DFT results

Cs2BaI4 (space group C2/m) / DFT-r2SCAN / mean atomic volume: 53.4 Å³ per atom
LaGa6Al (space group P4/mmm), neutral Al vacancy, 32-atom cell, from the pure elements / DFT-PBEsol / formation energy E_f: 0.23 eV
tetragonal Ni-In-Bi compound Ni8In2Bi (space group P4/mmm), Co_Ni (site 2 of 3), 1 in every 32 substituted / DFT-PBEsol / substitutional energy: 0.56 eV
Sc-Pd-Cu compound Sc2PdCu2, (110) thin film, about 12 Å thick, orientation given in the ordered crystal's axes, with silver in place of the outermost copper / DFT-r2SCAN / work function φ: 4.03 eV
Zr3GeO8 (space group I-42m), Co substituting for Ge, 1 in 4 / DFT-r2SCAN / total spin moment per cell: 5 Bohr magnetons / maximum spin magnetic moment on a single atom: 3.154 Bohr magnetons
clinoenstatite-type magnesium metagermanate, B_Ge, 1 in every 8 substituted / optB86b-vdW / theoretical energy gap between occupied and unoccupied states: 0.354 eV
monoclinic niobium vanadium carbide Nb4VC5 (space group C2/m), S_C (next to 4 Nb and 2 V), 1 in every 15 substituted / DFT-HSE06 / DOS within ~0.4 eV of EF: 0.302 states/eV per atom
rhombohedral Cd4SnS3Te2(11-20) (space group R3m), 4.1 Å thick film / DFT-HSE06 (remark: doubtful: this k-mesh is coarse for a metal) / EA: 3.13 eV
C11b molybdenum digermanide, Na_Ge, 1 in every 18 substituted / PET-MAD-S 1.6 (machine-learned potential) / substitutional energy: 1.54 eV
orthorhombic francium silver sulfide FrAgS (space group Cmcm) / GAM / theoretical widest gap in the density of states around EF: 1.871 eV / theoretical energy gap between occupied and unoccupied states: 1.871 eV
monoclinic gallium(II) sulfide (space group C2/m) / r2SCAN+D3(BJ) (remark: doubtful) / Poisson's ratio νH in the Hill approximation: 0.237
RhSn4 (space group I41/acd), (110) surface, 6.6 Å film / DFT-HSE06 / work function φ: 4.40 eV
monoclinic cadmium gallium tin oxide CdGa2SnO6 (space group C2/c), In_Sn, 1 in every 4 substituted / HISS / theoretical widest gap in the density of states around EF: 3.113 eV / theoretical energy gap between occupied and unoccupied states: 0.227 eV / total spin moment per cell: 1 Bohr magnetons / maximum spin magnetic moment on a single atom: 0.359 Bohr magnetons
orthorhombic yttrium bismuth oxide Y2BiO2 (space group Fmmm) / DFT-PBEsol (remark: doubtful: it relaxed to a cell whose proportions differ from the given one's by over 8%) / mean atomic volume: 19.6 Å³ per atom
orthorhombic Sc4Sb3Se (space group Cmmm), Nb_Sb (site 1 of 2), 1 in every 12 substituted / DFT-r2SCAN / DOS within ~0.4 eV of EF: 0.370 states/eV per atom
hexagonal cobalt silicide Co3Si (space group P63/mmc), Si-site vanadium, 1 in every 6 substituted / PET-OMat-S (machine-learned potential) / substitutional energy: 0.47 eV
Cd2HgSSe2 (space group P3m1) / PET-OMat-S (machine-learned potential) / elastic stiffness c44: 13.29 GPa / Poisson's ratio νH in the Hill approximation: 0.348 / polycrystalline P-wave velocity: 3.344 km/s / polycrystalline shear wave velocity: 1.613 km/s / Debye temperature derived from elastic moduli: 175.9 K
monoclinic ordered ZrS1.25Se0.25Te0.5 (space group Pm), two-dimensional structure, thickness 1 layer / r2SCAN+SOC / theoretical energy gap: 0.21 eV
trigonal NbSi4C5 (space group P3m1), Bi_Nb, 1 in every 7 substituted / DFT-HSE06 / DOS within ~0.4 eV of EF: 0.106 states/eV per atom
Fe6BSi2 (space group P31m) / DFT (LDA) / DOS within ~0.4 eV of EF: 0.620 states/eV per atom / spin polarisation of the electronic states near the Fermi level: -47.92 % / maximum spin magnetic moment on a single atom: 2.319 Bohr magnetons
tetragonal scandium gallium nitride Sc5GaN6 (space group P4/mmm) / PET-MAD-S 1.6 (machine-learned potential) / E_f: -1.87 eV/atom
BaMg2AgGa (space group I4mm), Rb substituting for Ba, 1 in 5 / DFT-HSE06 / DOS within ~0.4 eV of EF: 0.461 states/eV per atom
hexagonal Mg-Au-Ga compound MgAu2Ga(10-10) (space group P63/mmc), 3.8 Å thick film / DFT-PBEsol / work function φ: 4.29 eV
LaNiO2 (space group P4/mmm), K substituting for La, 1 in 8 / PBEsol+DMFT / largest long-lived d-shell local moment in the paramagnetic state: 0.531 Bohr magnetons / largest instantaneous d-shell magnetic moment: 1.046 Bohr magnetons
tetragonal Ta-Ti-In compound TaTi5In2 (space group I4/mmm) / DFT-PBEsol / E_f: -0.14 eV/atom
tetragonal SrTiO3 (space group I4/mcm), Bi substituting for Sr, 1 in 8 / WC (remark: doubtful: it includes the strain energy of another functional's geometry) / substitutional energy: 5.84 eV
CoCu6Al (space group R-3m), (11-20) surface, 4.0 Å film / DFT-HSE06 / theoretical energy gap: 0.00 eV
tetragonal Y-Nb-Sn compound YNbSn(100) (space group P4/nmm), 6.2 Å thick film / DFT-PBEsol / γ_surf: 1.63 J/m2
tetragonal scandium iron carbide ScFeC2 (space group P4/nmm) / PBEsol+DMFT / largest long-lived d-shell local moment in the paramagnetic state: 0.522 Bohr magnetons / largest instantaneous d-shell magnetic moment: 1.790 Bohr magnetons
tetragonal Ca-Sc-Pt compound CaSc2Pt3 (space group P4/mmm), Co_Pt (14-fold site), 1 in every 12 substituted / DFT-r2SCAN / unit-cell edge length a: 3.284 Å / c-axis lattice parameter: 10.33 Å / average distance from the impurity site to the 14 nearest atoms: 2.993 Å / atomic volume change ΔΩ/Ω0: -1.071 %
tetragonal lanthanum palladium nickel antimonide LaPdNiSb2 (space group P4/nmm), neutral Sb_Pd, supercell size: 30 atoms / HISS / DOS within ~0.4 eV of EF: 0.307 states/eV per atom
trigonal ZrSn2S2Se4 (space group P3m1), Pb_Sn (next to 3 S and 3 Se), 1 in every 8 substituted / PET-OMat-S+D3(BJ) (machine-learned potential) / substitutional energy: 1.16 eV